KMg4(PO4)3 (Pnnm): theory against experiment

Density. Calculations give 2.9 g/cm³ with r2SCAN meta-GGA. Experiment gives 2.898 g/cm³ (orthorhombic, X-ray density).